Simulation summary

When tetragonal NbCoSi in P4/nmm is calculated with r²SCAN, the mean Bader atomic volume of niobium is 14.4 Å³, the mean Bader atomic volume of cobalt is 11.4 Å³ and the mean Bader atomic volume of silicon is 14.2 Å³. We ran r²SCAN on fluorite-type PtGa2 in Fm-3m and found that its mean Bader atomic volume of platinum is 23.9 Å³ and its mean Bader atomic volume of gallium is 14.2 Å³.